First-principles data

With r2SCAN+rVV10, we obtain for TlAlS2 [I4/mcm] a net magnetization of 0.00 μB/atom.
With PBE0, we obtain for BaPbF4 [Pmn2_1] (ISPIN = 1) an average volume per atom of 17.4 Å^3/atom.
With r²SCAN, we obtain for MgCrAs [P4/nmm] an average volume per atom of 19.6 Å^3/atom.
Calculations on Mn2Sc7S10 [C2/m] with r²SCAN yield a maximum on-site magnetic moment of 4.20 Bohr magnetons, a net magnetization of 0.00 T, an unsigned degree of spin polarisation at E_F of 0.0 % and a magnetic energy difference ΔE = E_other − E_FM (lowest-energy other order) of -8 meV per magnetic atom.
Calculations on hexagonal YPdAl [P-62m] with GGA-PBEsol yield a mass per unit volume of 6.35 g/cc and a DOS at E_F of 0.72 per eV per atom.
With r²SCAN, we obtain for pyrochlore Cd2Ir2O7 a mass per unit volume of 9.24 g/cc, a formation energy with respect to competing phases of -68 meV atom⁻¹, a cohesion energy of 4.34 eV/atom and a DOS at E_F of 0.45 per eV per atom.
Calculations on LiMnF3 [R3c] with r²SCAN yield a net magnetization of 0.00 μB/atom.
Calculations on CuAuSn2 [P-3m1] with r²SCAN yield a shear elastic modulus of 33 GPa and a Young's modulus of elasticity of 88 GPa.
With PBEsol, Reuss's bound at 300 K, we obtain for chalcopyrite magnesium silicon arsenide a PBEsol Reuss bulk modulus K_R at 300 K of 60 GPa.
With r²SCAN, we obtain for Be3MoN3 [P6_3/mmc] a formation energy per atom of -0.92 eV/atom.
Calculations on LaAuZnGe [Amm2] with r²SCAN yield an average volume per atom of 21.7 Å^3/atom.
Calculations on Na4AuTeO6 [C2/m] with r²SCAN yield a net magnetization of 0.00 μB/atom.